Calculated properties

formula  space group  theory  result
KNaCdO2  C2/c  DFT-r2SCAN  average QTAIM charge of K 0.81 e; average QTAIM charge of Na 0.85 e; average QTAIM charge of Cd 1.05 e; average QTAIM charge of O -1.35 e
Ba(OCN)I  Pnma  DFT-r2SCAN  magnitude of CQ(N) 0.449 MHz; max. NQR freq. (N) 0.360 MHz; iodine electric field gradient (Vzz) -3.30 ×10²¹ V/m²; I-site field-gradient asymmetry parameter 0.28; magnitude of CQ(I) 54.9 MHz; max. NQR freq. (I) 16.2 MHz
YCrTeO6  P-31c  r2SCAN+U  tellurium electric field gradient (Vzz) 3.05 ×10²¹ V/m²; Te-site field-gradient asymmetry parameter 0.04; oxygen electric field gradient (Vzz) 9.73 ×10²¹ V/m²; O-site field-gradient asymmetry parameter 0.72; magnitude of CQ(O) 6.02 MHz; max. NQR freq. (O) 1.67 MHz
Mg3NiO4  Cmmm  r2SCAN+U  a-axis hole effective mass 1.2 m0; hole eff. mass (b direction) 2.5 m0; mh* (∥ c) 2.9 m0